Computed values

ThNF [R-3m], gap: G0W0, wavelength: 589, thickness: 500 by r2SCAN with independent particles and G0W0's gap, at 589 nm => sub-direct-gap refractive index n(589 nm) 2.23, optical birefringence at λ = 589 nm (provided ħω is below the direct bandgap) 0.094
Hg2BrCl [I4mm], gap: HSE06, wavelength: 589, thickness: 500 by r2SCAN+rVV10 with independent particles and HSE06's gap, at 589 nm => sub-direct-gap refractive index n(589 nm) 2.46, optical birefringence at λ = 589 nm (provided ħω is below the direct bandgap) 0.730